Calculated properties

Formula & Symmetry & System & Method & Remark & Nearest-neighbour As–F distance, charge state +1 [Å] & As displacement from the ideal lattice site, charge state +1 [Å] & Nearest-neighbour As–Mg distance, charge state 0 [Å] & As displacement from the ideal lattice site, charge state 0 [Å] & Nearest-neighbour As–Mg distance, charge state -1 [Å] & As displacement from the ideal lattice site, charge state -1 [Å] \\
\hline
rutile MgF$_2$ & P4$_2$/mnm & As atom occupying a F lattice site & DD-RSH-CAM & this charge state isn't settled & 1.88 & 0.89 & 2.35 & 0.18 & 2.39 & 0.89 \\